Relaxed structures from a DFT study of W at the coincidence interface of Cu(111) with Si-terminated 3C-SiC(111)

They can include metastable forms and reference structures, such as a clean host or a free molecule. Learned potentials proposed many of the starting structures, and made any amorphous part.

A periodic cell (C36Cu90Si36W), relaxed in r2SCAN with the first 31 atoms held:
163
Lattice="8.8487 2.1895 0 -6.3205 6.5684 0 0 0 24.6907" pbc="T T T"
Si -6.311 6.565 21.035
Si -2.102 2.193 21.056
Si 0.854 2.906 21.062
Si 3.801 3.646 21.059
Si -4.214 4.379 21.062
Si -1.255 5.106 21.078
Si 1.691 5.828 21.056
Si -3.354 7.295 21.056
Si -0.404 8.031 21.062
C 4.23 1.941 21.624
C 2.111 4.128 21.624
C 5.064 4.869 21.624
C 1.278 1.195 21.674
C 7.186 2.686 21.674
C -0.829 3.401 21.689
C -2.945 5.589 21.689
C 0.008 6.327 21.689
C 2.941 7.057 21.674
Cu 1.317 2.078 23.549
Cu -1.25 2.238 23.498
Cu 6.401 2.279 23.549
Cu -0.014 4.308 23.487
Cu -2.566 4.429 23.487
Cu -3.741 6.535 23.498
Cu 1.226 6.544 23.498
Cu -6.311 6.565 23.499
Cu -1.185 6.579 23.487
Cu 3.686 6.581 23.549
Cu 3.895 2.175 23.578
Cu 2.481 4.3 23.578
Cu 5.029 4.463 23.578
Cu 0.03 1.429 0.907
Cu 2.591 1.436 0.909
Cu 5.137 1.436 0.901
Cu -1.241 3.629 0.88
Cu 1.293 3.597 0.905
Cu 3.837 3.626 0.921
Cu 6.359 3.64 0.91
Cu -5.005 5.831 0.9
Cu -2.468 5.833 0.877
Cu 0.055 5.792 0.881
Cu 2.566 5.795 0.911
Cu 5.091 5.842 0.91
Cu 1.325 7.992 0.899
Cu 1.353 0.685 2.97
Cu -2.445 2.879 2.969
Cu 0.076 2.871 2.966
Cu 2.612 2.87 2.978
Cu 5.147 2.875 2.976
Cu 7.67 2.872 2.971
Cu -3.702 5.076 2.963
Cu -1.179 5.063 2.955
Cu 1.348 5.055 2.967
Cu 3.878 5.068 2.981
Cu 0.099 7.247 2.962
Cu -2.428 7.255 2.959
Cu 2.62 7.254 2.965
Cu -1.14 2.124 5.036
Cu 1.388 2.116 5.031
Cu 3.923 2.123 5.028
Cu 6.447 2.122 5.032
Cu -2.402 4.314 5.032
Cu 0.124 4.308 5.033
Cu 2.653 4.303 5.031
Cu 5.178 4.315 5.034
Cu -6.194 6.502 5.029
Cu -3.653 6.51 5.024
Cu -1.127 6.504 5.027
Cu 1.399 6.492 5.026
Cu 3.923 6.509 5.029
Cu 0.165 1.371 7.09
Cu 2.709 1.376 7.101
Cu 5.223 1.378 7.11
Cu 1.437 3.541 7.103
Cu -1.101 3.561 7.099
Cu 3.957 3.551 7.112
Cu 6.471 3.564 7.097
Cu 0.173 5.746 7.097
Cu 2.702 5.736 7.084
Cu -4.878 5.763 7.074
Cu -2.346 5.764 7.095
Cu 5.219 5.752 7.098
Cu 1.426 7.935 7.076
Cu 1.469 0.636 9.134
Cu 7.776 2.812 9.118
Cu -3.576 5.015 9.128
Cu 1.475 4.97 9.14
Cu 2.742 7.187 9.103
Cu -2.336 2.819 9.162
Cu 0.196 2.8 9.16
Cu 2.758 2.795 9.231
Cu 5.257 2.81 9.222
Cu -1.05 4.991 9.163
Cu 4.003 4.995 9.165
Cu -2.305 7.2 9.207
Cu 0.214 7.173 9.152
Cu -6.107 6.455 11.134
Cu 6.608 2.005 11.217
Cu -1.068 2.059 11.228
Cu 1.543 6.399 11.159
Cu -3.611 6.451 11.2
Cu 4.063 6.47 11.171
Cu 1.445 2.107 11.274
Cu 0.243 4.221 11.273
Cu -2.284 4.282 11.26
Cu 2.792 4.288 11.28
Cu 5.358 4.288 11.32
Cu -1.012 6.348 11.276
W 4.075 2.026 11.54
Si 8.811 2.201 13.447
Si -1.283 5.116 13.437
Si 1.672 5.855 13.446
Si 2.88 0.723 13.461
Si 5.888 1.463 13.451
Si -2.124 2.211 13.451
Si 0.813 2.946 13.456
Si 3.756 3.719 13.479
Si -4.226 4.407 13.451
C 4.175 1.969 14.021
C 1.22 1.233 14.117
C 7.133 2.692 14.111
C -0.867 3.424 14.129
C 2.072 4.163 14.133
C 5.042 4.896 14.121
C -2.965 5.611 14.118
C -0.02 6.337 14.105
C 2.931 7.072 14.113
Si 1.239 1.227 16.005
Si 4.192 1.961 15.982
Si 7.148 2.685 16.001
Si -0.859 3.419 16.017
Si 2.088 4.156 16.017
Si 5.043 4.884 16.014
Si -2.966 5.606 16.007
Si -0.012 6.335 16.002
Si 2.937 7.067 16.003
C -0.44 1.712 16.635
C 2.515 2.442 16.615
C 5.458 3.169 16.613
C -2.542 3.907 16.645
C 0.404 4.636 16.644
C 3.358 5.367 16.639
C -4.649 6.095 16.631
C -1.699 6.831 16.615
C 1.251 7.552 16.628
Si -0.427 1.707 18.524
Si 2.527 2.435 18.525
Si 5.47 3.166 18.524
Si -2.535 3.901 18.539
Si 0.415 4.627 18.538
Si 3.365 5.359 18.532
Si -4.639 6.087 18.522
Si -1.688 6.822 18.528
Si 1.26 7.546 18.521
C -0.003 0.003 19.143
C 2.946 0.729 19.148
C 5.903 1.466 19.15
C -2.108 2.194 19.148
C 3.789 3.653 19.142
C 0.839 2.916 19.15
C -4.222 4.389 19.157
C -1.268 5.117 19.166
C 1.679 5.847 19.153

A periodic cell (C36Cu90Si36W), relaxed in r2SCAN with the first 31 atoms held:
163
Lattice="8.8487 2.1895 0 -6.3205 6.5684 0 0 0 24.6907" pbc="T T T"
Si -6.311 6.565 21.035
Si -2.102 2.193 21.056
Si 0.854 2.906 21.062
Si 3.801 3.646 21.059
Si -4.214 4.379 21.062
Si -1.255 5.106 21.078
Si 1.691 5.828 21.056
Si -3.354 7.295 21.056
Si -0.404 8.031 21.062
C 4.23 1.941 21.624
C 2.111 4.128 21.624
C 5.064 4.869 21.624
C 1.278 1.195 21.674
C 7.186 2.686 21.674
C -0.829 3.401 21.689
C -2.945 5.589 21.689
C 0.008 6.327 21.689
C 2.941 7.057 21.674
Cu 1.317 2.078 23.549
Cu -1.25 2.238 23.498
Cu 6.401 2.279 23.549
Cu -0.014 4.308 23.487
Cu -2.566 4.429 23.487
Cu -3.741 6.535 23.498
Cu 1.226 6.544 23.498
Cu -6.311 6.565 23.499
Cu -1.185 6.579 23.487
Cu 3.686 6.581 23.549
Cu 3.895 2.175 23.578
Cu 2.481 4.3 23.578
Cu 5.029 4.463 23.578
Cu -0.005 1.369 0.902
Cu 2.561 1.376 0.91
Cu 5.1 1.379 0.902
Cu 1.261 3.537 0.901
Cu -1.274 3.571 0.882
Cu 3.805 3.566 0.918
Cu 6.321 3.582 0.918
Cu 0.022 5.734 0.871
Cu 2.538 5.739 0.915
Cu -5.039 5.771 0.908
Cu -2.501 5.773 0.884
Cu 5.057 5.786 0.913
Cu 1.291 7.933 0.899
Cu 1.288 0.573 2.971
Cu -2.512 2.769 2.975
Cu 0.01 2.752 2.963
Cu 2.547 2.757 2.978
Cu 5.078 2.761 2.981
Cu 7.604 2.755 2.97
Cu -1.242 4.95 2.953
Cu 1.28 4.941 2.961
Cu -3.77 4.963 2.976
Cu 3.814 4.952 2.979
Cu -2.496 7.14 2.968
Cu 0.029 7.132 2.954
Cu 2.552 7.139 2.972
Cu -1.24 1.949 5.035
Cu 1.292 1.951 5.033
Cu 3.819 1.953 5.038
Cu 6.345 1.951 5.028
Cu -2.497 4.149 5.04
Cu 0.024 4.131 5.024
Cu 2.551 4.141 5.027
Cu 5.081 4.146 5.042
Cu -3.752 6.341 5.04
Cu -1.225 6.328 5.029
Cu 1.293 6.327 5.021
Cu 3.821 6.333 5.032
Cu 2.562 8.526 5.03
Cu 0.041 1.148 7.103
Cu 2.565 1.154 7.126
Cu -1.225 3.323 7.113
Cu 1.298 3.317 7.104
Cu 3.809 3.334 7.109
Cu 6.347 3.34 7.095
Cu -5.009 5.537 7.083
Cu -2.481 5.535 7.114
Cu 0.042 5.506 7.083
Cu 2.561 5.517 7.082
Cu 5.088 5.533 7.099
Cu -1.232 7.717 7.097
Cu 1.303 7.718 7.065
Cu 5.079 2.549 9.149
Cu 7.604 2.538 9.125
Cu -3.733 4.729 9.15
Cu 1.317 4.694 9.144
Cu 0.057 6.897 9.113
Cu 2.578 6.908 9.099
Cu 1.316 0.332 9.184
Cu 0.056 2.503 9.223
Cu -1.208 4.706 9.164
Cu 3.822 4.725 9.16
Cu 6.344 4.729 9.166
Cu -2.468 6.92 9.196
Cu 2.553 2.511 9.262
Cu 6.322 1.714 11.149
Cu 1.357 6.089 11.147
Cu 2.486 8.271 11.142
Cu -1.3 1.76 11.239
Cu -1.164 6.078 11.219
Cu 3.874 6.159 11.203
Cu 3.881 1.722 11.34
Cu -2.45 3.915 11.292
Cu 0.081 3.924 11.262
Cu 2.622 3.943 11.335
Cu 5.076 3.946 11.276
Cu -3.698 6.03 11.278
W 1.279 1.596 11.532
Si -0.015 0.088 13.435
Si 5.9 1.52 13.447
Si -2.107 2.271 13.444
Si -4.194 4.446 13.434
Si -1.261 5.187 13.443
Si 1.707 5.932 13.45
Si 2.973 0.81 13.466
Si 0.824 3.095 13.495
Si 3.803 3.72 13.473
C 1.263 1.331 14.018
C 4.228 2.018 14.129
C 7.161 2.75 14.102
C -0.863 3.499 14.141
C 2.126 4.242 14.142
C 5.064 4.938 14.127
C -2.946 5.674 14.108
C 0.011 6.394 14.116
C 2.972 7.149 14.095
Si 1.269 1.29 15.977
Si 4.228 1.998 16.017
Si 7.166 2.729 15.995
Si -0.846 3.475 16.02
Si 2.12 4.207 16.025
Si 5.064 4.921 16.018
Si -2.941 5.656 16.006
Si 0.01 6.378 16.007
Si 2.96 7.117 15.992
C -0.413 1.758 16.608
C 2.534 2.486 16.619
C 5.489 3.214 16.638
C -2.528 3.953 16.646
C 0.429 4.676 16.647
C 3.382 5.418 16.641
C -4.631 6.154 16.605
C -1.675 6.861 16.641
C 1.274 7.595 16.625
Si -0.411 1.733 18.516
Si 2.535 2.459 18.527
Si 5.488 3.193 18.532
Si -2.524 3.928 18.54
Si 0.428 4.651 18.54
Si 3.378 5.387 18.534
Si -4.628 6.119 18.514
Si -1.673 6.84 18.537
Si 1.272 7.571 18.519
C 0.008 0.027 19.138
C 2.957 0.751 19.148
C -2.091 2.218 19.148
C 3.799 3.676 19.141
C 5.915 1.486 19.154
C 0.849 2.938 19.151
C -4.212 4.417 19.153
C -1.255 5.135 19.172
C 1.689 5.87 19.154

A periodic cell (C36Cu90Si36W), relaxed in r2SCAN with the first 31 atoms held:
163
Lattice="8.8487 2.1895 0 -6.3205 6.5684 0 0 0 24.6907" pbc="T T T"
Si -6.311 6.565 21.035
Si -2.102 2.193 21.056
Si 0.854 2.906 21.062
Si 3.801 3.646 21.059
Si -4.214 4.379 21.062
Si -1.255 5.106 21.078
Si 1.691 5.828 21.056
Si -3.354 7.295 21.056
Si -0.404 8.031 21.062
C 4.23 1.941 21.624
C 2.111 4.128 21.624
C 5.064 4.869 21.624
C 1.278 1.195 21.674
C 7.186 2.686 21.674
C -0.829 3.401 21.689
C -2.945 5.589 21.689
C 0.008 6.327 21.689
C 2.941 7.057 21.674
Cu 1.317 2.078 23.549
Cu -1.25 2.238 23.498
Cu 6.401 2.279 23.549
Cu -0.014 4.308 23.487
Cu -2.566 4.429 23.487
Cu -3.741 6.535 23.498
Cu 1.226 6.544 23.498
Cu -6.311 6.565 23.499
Cu -1.185 6.579 23.487
Cu 3.686 6.581 23.549
Cu 3.895 2.175 23.578
Cu 2.481 4.3 23.578
Cu 5.029 4.463 23.578
Cu -0.094 1.371 0.897
Cu 2.471 1.374 0.915
Cu 5.011 1.374 0.904
Cu 1.178 3.54 0.899
Cu -1.362 3.57 0.878
Cu 3.717 3.571 0.922
Cu 6.231 3.583 0.916
Cu -0.063 5.735 0.873
Cu 2.448 5.743 0.907
Cu -5.126 5.774 0.911
Cu -2.587 5.773 0.886
Cu 4.965 5.788 0.914
Cu 1.2 7.935 0.906
Cu 1.111 0.578 2.978
Cu -0.157 2.757 2.96
Cu 2.378 2.76 2.981
Cu 4.909 2.763 2.974
Cu 7.434 2.76 2.97
Cu -1.412 4.948 2.952
Cu 1.112 4.943 2.962
Cu -3.94 4.968 2.98
Cu 3.639 4.96 2.98
Cu 6.165 4.959 2.973
Cu -2.669 7.142 2.972
Cu -0.144 7.131 2.956
Cu 2.38 7.142 2.969
Cu -1.491 1.961 5.03
Cu 1.042 1.961 5.042
Cu 3.575 1.958 5.037
Cu 6.097 1.952 5.02
Cu -2.751 4.149 5.04
Cu -0.223 4.137 5.027
Cu 2.3 4.149 5.033
Cu 4.82 4.152 5.03
Cu -4.012 6.347 5.044
Cu -1.484 6.324 5.027
Cu 1.037 6.33 5.021
Cu 3.564 6.344 5.039
Cu 2.304 8.525 5.032
Cu -0.297 1.16 7.088
Cu 2.239 1.166 7.117
Cu -1.56 3.338 7.113
Cu 0.966 3.342 7.126
Cu 3.484 3.349 7.103
Cu 6.016 3.347 7.066
Cu -2.82 5.526 7.115
Cu -0.298 5.504 7.098
Cu 2.21 5.529 7.102
Cu 4.746 5.541 7.098
Cu -1.554 7.707 7.084
Cu 0.963 7.71 7.073
Cu 3.493 7.733 7.096
Cu 0.913 0.369 9.145
Cu 4.692 2.531 9.122
Cu 7.211 2.53 9.095
Cu 5.915 4.731 9.135
Cu -0.355 6.882 9.127
Cu 2.151 6.923 9.145
Cu -0.374 2.521 9.201
Cu 2.168 2.554 9.21
Cu -1.639 4.699 9.216
Cu -4.179 4.751 9.163
Cu 3.395 4.753 9.157
Cu -2.878 6.921 9.167
Cu 0.863 4.688 9.256
Cu 5.91 1.698 11.132
Cu 4.554 3.902 11.178
Cu 7.043 3.883 11.154
Cu -1.671 6.126 11.229
Cu 2.127 8.372 11.163
Cu 0.864 1.684 11.302
Cu 3.39 1.718 11.258
Cu -3.079 3.949 11.25
Cu -4.189 6.137 11.277
Cu 0.876 6.131 11.269
Cu 3.333 6.169 11.277
Cu 2.112 3.931 11.39
W -0.543 3.816 11.534
Si 0.073 0.053 13.439
Si 3.008 0.786 13.449
Si 5.973 1.538 13.449
Si -2.035 2.274 13.432
Si -4.15 4.443 13.432
Si 0.96 2.984 13.492
Si 3.865 3.697 13.45
Si -1.208 5.268 13.49
Si 1.749 5.891 13.475
C -0.761 3.508 14.026
C 1.327 1.273 14.117
C 4.279 2 14.117
C 7.24 2.759 14.094
C 2.198 4.199 14.145
C 5.131 4.929 14.095
C -2.902 5.665 14.131
C 3.017 7.11 14.116
C 0.078 6.421 14.152
Si 1.317 1.264 16.009
Si 4.266 1.989 16.01
Si 7.217 2.731 15.992
Si -0.782 3.473 15.986
Si 2.173 4.18 16.028
Si 5.112 4.91 15.997
Si -2.904 5.651 16.015
Si 0.059 6.39 16.026
Si 3.004 7.1 16.009
C -0.373 1.765 16.608
C 2.579 2.471 16.641
C 5.53 3.207 16.628
C -2.471 3.939 16.615
C 0.475 4.671 16.628
C 3.429 5.399 16.639
C -4.59 6.129 16.636
C -1.635 6.856 16.647
C 1.321 7.6 16.637
Si -0.39 1.736 18.516
Si 2.564 2.454 18.535
Si 5.512 3.189 18.527
Si -2.492 3.919 18.529
Si 0.453 4.644 18.535
Si 3.407 5.377 18.533
Si -4.603 6.108 18.526
Si -1.65 6.838 18.54
Si 1.299 7.572 18.526
C 0.031 0.029 19.142
C -2.071 2.214 19.147
C 3.824 3.67 19.145
C 1.713 5.866 19.148
C 2.979 0.745 19.155
C 5.937 1.484 19.155
C 0.872 2.935 19.152
C -4.184 4.406 19.151
C -1.233 5.13 19.167

A periodic cell (C36Cu90Si36W), relaxed in r2SCAN with the first 31 atoms held:
163
Lattice="8.8487 2.1895 0 -6.3205 6.5684 0 0 0 24.6907" pbc="T T T"
Si -6.311 6.565 21.035
Si -2.102 2.193 21.056
Si 0.854 2.906 21.062
Si 3.801 3.646 21.059
Si -4.214 4.379 21.062
Si -1.255 5.106 21.078
Si 1.691 5.828 21.056
Si -3.354 7.295 21.056
Si -0.404 8.031 21.062
C 4.23 1.941 21.624
C 2.111 4.128 21.624
C 5.064 4.869 21.624
C 1.278 1.195 21.674
C 7.186 2.686 21.674
C -0.829 3.401 21.689
C -2.945 5.589 21.689
C 0.008 6.327 21.689
C 2.941 7.057 21.674
Cu 1.317 2.078 23.549
Cu -1.25 2.238 23.498
Cu 6.401 2.279 23.549
Cu -0.014 4.308 23.487
Cu -2.566 4.429 23.487
Cu -3.741 6.535 23.498
Cu 1.226 6.544 23.498
Cu -6.311 6.565 23.499
Cu -1.185 6.579 23.487
Cu 3.686 6.581 23.549
Cu 3.895 2.175 23.578
Cu 2.481 4.3 23.578
Cu 5.029 4.463 23.578
Cu -0.012 1.455 0.893
Cu 2.558 1.46 0.908
Cu 5.099 1.456 0.9
Cu -1.279 3.65 0.874
Cu 1.255 3.62 0.901
Cu 3.801 3.647 0.92
Cu 6.318 3.663 0.908
Cu 0.018 5.815 0.873
Cu 2.529 5.819 0.908
Cu -5.04 5.857 0.892
Cu -2.504 5.856 0.873
Cu 5.05 5.867 0.901
Cu 1.287 8.01 0.893
Cu -1.25 5.109 2.938
Cu 1.272 0.739 2.951
Cu -2.525 2.926 2.957
Cu 0 2.916 2.955
Cu 2.542 2.916 2.973
Cu 5.074 2.921 2.973
Cu 7.594 2.91 2.95
Cu -3.775 5.123 2.953
Cu 1.278 5.099 2.957
Cu 3.803 5.112 2.973
Cu -2.504 7.304 2.956
Cu 0.025 7.29 2.953
Cu 2.553 7.301 2.951
Cu -1.26 2.179 4.999
Cu 1.273 2.193 5.021
Cu 3.812 2.193 5.031
Cu 6.339 2.183 5.02
Cu -2.514 4.382 5.008
Cu 0.015 4.376 5.01
Cu 2.546 4.374 5.031
Cu 5.068 4.379 5.03
Cu -6.303 6.569 5.008
Cu -3.778 6.585 4.999
Cu -1.242 6.569 5.008
Cu 1.297 6.564 5
Cu 3.815 6.573 5.019
Cu 0.004 1.454 7.057
Cu 2.545 1.477 7.079
Cu 5.083 1.462 7.09
Cu -1.255 3.63 7.059
Cu 1.281 3.641 7.091
Cu 3.811 3.647 7.119
Cu 6.323 3.639 7.08
Cu 0.04 5.84 7.059
Cu 2.563 5.829 7.079
Cu 5.069 5.842 7.091
Cu -5.035 5.851 7.056
Cu -2.522 5.856 7.057
Cu 1.294 8.019 7.057
Cu 1.286 0.731 9.107
Cu 0.028 2.885 9.149
Cu 7.6 2.921 9.109
Cu -3.808 5.119 9.147
Cu 0.044 7.324 9.148
Cu 2.547 7.294 9.108
Cu -2.544 2.89 9.155
Cu 2.551 2.929 9.194
Cu 5.066 2.918 9.195
W -1.246 5.109 9.16
Cu 1.325 5.093 9.154
Cu 3.818 5.101 9.194
Cu -2.517 7.344 9.153
Cu -6.303 6.568 11.123
Cu 6.348 2.149 11.23
Cu -1.311 2.167 11.191
Cu 1.242 2.202 11.228
Cu 1.336 6.524 11.19
Cu -3.761 6.639 11.188
Cu 3.843 6.598 11.227
Cu 0.025 4.336 11.279
Cu -2.549 4.398 11.28
Cu -1.21 6.597 11.278
Cu 3.802 2.201 11.376
Cu 2.559 4.383 11.374
Cu 5.072 4.369 11.378
Si 2.941 0.739 13.447
Si 0.844 2.945 13.449
Si 6.749 4.355 13.447
Si 1.714 5.844 13.446
Si -0.433 8.004 13.45
Si 3.802 3.646 13.498
Si -4.176 4.369 13.45
Si -1.255 5.105 13.463
Si -6.311 6.565 13.451
C 1.261 1.23 14.107
C 4.214 1.94 14.128
C 7.165 2.654 14.107
C -0.847 3.403 14.111
C 2.118 4.142 14.129
C 5.073 4.856 14.129
C -2.933 5.604 14.111
C 0.016 6.31 14.11
C 2.979 7.055 14.107
Si 1.269 1.221 16
Si 4.218 1.944 16.02
Si 7.168 2.665 16
Si -0.839 3.403 16.011
Si 2.12 4.137 16.021
Si 5.068 4.858 16.021
Si -2.938 5.597 16.01
Si 0.012 6.317 16.01
Si 2.968 7.052 16
C -0.419 1.698 16.627
C 2.533 2.43 16.641
C 5.488 3.155 16.641
C -2.521 3.894 16.64
C 0.428 4.616 16.64
C 3.383 5.352 16.641
C -4.625 6.086 16.627
C -1.672 6.808 16.64
C 1.278 7.534 16.627
Si -0.415 1.7 18.521
Si 2.537 2.428 18.534
Si 5.488 3.159 18.534
Si -2.521 3.893 18.538
Si 0.429 4.615 18.538
Si 3.379 5.35 18.534
Si -4.624 6.081 18.521
Si -1.672 6.809 18.538
Si 1.274 7.536 18.521
C 3.801 3.646 19.148
C -6.311 6.565 19.142
C -2.093 2.189 19.153
C 0.848 2.908 19.156
C -4.209 4.383 19.156
C -1.255 5.106 19.171
C 1.69 5.838 19.153
C -3.362 7.29 19.153
C -0.404 8.025 19.156

A periodic cell (C36Cu90Si36W), relaxed in r2SCAN with the first 31 atoms held:
163
Lattice="8.8487 2.1895 0 -6.3205 6.5684 0 0 0 24.6907" pbc="T T T"
Si -6.311 6.565 21.035
Si -2.102 2.193 21.056
Si 0.854 2.906 21.062
Si 3.801 3.646 21.059
Si -4.214 4.379 21.062
Si -1.255 5.106 21.078
Si 1.691 5.828 21.056
Si -3.354 7.295 21.056
Si -0.404 8.031 21.062
C 4.23 1.941 21.624
C 2.111 4.128 21.624
C 5.064 4.869 21.624
C 1.278 1.195 21.674
C 7.186 2.686 21.674
C -0.829 3.401 21.689
C -2.945 5.589 21.689
C 0.008 6.327 21.689
C 2.941 7.057 21.674
Cu 1.317 2.078 23.549
Cu -1.25 2.238 23.498
Cu 6.401 2.279 23.549
Cu -0.014 4.308 23.487
Cu -2.566 4.429 23.487
Cu -3.741 6.535 23.498
Cu 1.226 6.544 23.498
Cu -6.311 6.565 23.499
Cu -1.185 6.579 23.487
Cu 3.686 6.581 23.549
Cu 3.895 2.175 23.578
Cu 2.481 4.3 23.578
Cu 5.029 4.463 23.578
Cu -0.005 1.46 0.898
Cu 2.559 1.466 0.907
Cu 5.101 1.465 0.902
Cu 1.258 3.627 0.899
Cu -1.273 3.659 0.871
Cu 3.807 3.657 0.916
Cu 6.322 3.671 0.907
Cu 0.021 5.822 0.876
Cu 2.531 5.827 0.906
Cu -5.041 5.863 0.898
Cu -2.502 5.865 0.87
Cu 5.052 5.871 0.896
Cu 1.289 8.021 0.897
Cu -2.511 2.945 2.949
Cu -3.771 5.132 2.946
Cu -1.249 5.128 2.938
Cu 1.283 0.746 2.96
Cu 0.008 2.932 2.954
Cu 2.547 2.932 2.963
Cu 5.082 2.934 2.969
Cu 7.601 2.933 2.96
Cu 1.279 5.116 2.957
Cu 3.811 5.129 2.968
Cu -2.498 7.314 2.956
Cu 0.031 7.306 2.957
Cu 2.549 7.314 2.96
Cu 0.025 0.021 5.013
Cu -1.243 2.218 5.016
Cu 1.286 2.211 5.007
Cu 3.824 2.211 5.012
Cu 6.35 2.213 5.024
Cu -2.506 4.407 5.014
Cu 0.014 4.404 5.012
Cu 2.552 4.395 5.012
Cu 5.087 4.408 5.009
Cu -3.762 6.586 5.005
Cu -1.235 6.592 5.022
Cu 1.289 6.582 5.022
Cu 3.815 6.589 5.016
Cu 0.025 1.486 7.055
Cu 2.563 1.48 7.06
Cu 5.096 1.496 7.088
Cu -1.249 3.688 7.082
Cu 1.284 3.674 7.073
Cu 3.841 3.681 7.074
Cu 6.356 3.689 7.076
Cu 2.555 5.848 7.077
Cu -5.029 5.858 7.058
Cu -2.495 5.869 7.084
Cu 0.023 5.868 7.091
Cu 5.082 5.874 7.082
Cu 1.298 8.048 7.069
Cu 1.288 0.748 9.105
Cu -0.021 2.936 9.128
Cu 7.616 2.947 9.109
Cu -3.751 5.182 9.137
Cu 2.564 7.32 9.112
W 2.579 2.947 9.199
Cu -2.528 2.98 9.156
Cu 5.133 2.983 9.183
Cu -1.233 5.136 9.178
Cu 1.267 5.142 9.157
Cu 3.831 5.185 9.172
Cu -2.432 7.326 9.155
Cu 0.053 7.333 9.15
Cu 0.028 0.041 11.128
Cu -1.321 2.199 11.195
Cu 6.35 2.173 11.225
Cu 1.179 2.262 11.231
Cu 1.349 6.582 11.196
Cu -3.756 6.713 11.179
Cu 3.882 6.663 11.223
Cu -0.01 4.407 11.274
Cu -2.507 4.463 11.277
Cu 2.559 4.468 11.335
Cu -1.2 6.597 11.282
Cu 3.849 2.23 11.389
Cu 5.08 4.425 11.367
Si -1.249 5.092 13.436
Si 1.71 5.84 13.438
Si -6.306 6.562 13.448
Si -0.427 7.997 13.443
Si 0.821 2.921 13.473
Si 3.798 3.651 13.495
Si -4.183 4.369 13.46
Si 6.744 4.354 13.454
Si -3.375 7.276 13.461
C 1.27 1.214 14.118
C 4.211 1.934 14.107
C 7.167 2.651 14.1
C -0.856 3.393 14.13
C 2.106 4.128 14.111
C 5.068 4.856 14.127
C -2.928 5.584 14.122
C 0.014 6.307 14.11
C 2.974 7.051 14.11
Si 1.271 1.211 16.008
Si 4.216 1.939 16.015
Si 7.17 2.661 15.998
Si -0.843 3.396 16.016
Si 2.112 4.13 16.015
Si 5.065 4.856 16.023
Si -2.938 5.587 16.014
Si 0.01 6.315 16.003
Si 2.964 7.049 16.002
C -0.418 1.691 16.63
C 2.533 2.427 16.638
C 5.487 3.151 16.633
C -2.524 3.886 16.649
C 0.425 4.612 16.638
C 3.377 5.346 16.636
C -4.625 6.077 16.633
C -1.674 6.805 16.637
C 1.275 7.53 16.627
Si -0.415 1.696 18.522
Si 2.537 2.426 18.534
Si 5.487 3.156 18.532
Si -2.523 3.889 18.542
Si 0.428 4.613 18.537
Si 3.376 5.346 18.532
Si -4.626 6.076 18.523
Si -1.673 6.807 18.536
Si 1.273 7.534 18.521
C 3.801 3.644 19.146
C -6.312 6.562 19.144
C -2.094 2.185 19.153
C 0.847 2.906 19.155
C -4.212 4.379 19.157
C -1.256 5.104 19.17
C 1.689 5.836 19.153
C -3.363 7.287 19.153
C -0.405 8.024 19.155
